r²SCAN gives KMg2Zn2Bi3 in R-3m a lattice parameter along the a axis of 4.625 angstrom, a lattice constant c of 39.05 angstrom, a crystallographic density D<sub>x</sub> of 5.822 g/cm3 and an average nearest-neighbor distance of 2.905 angstrom.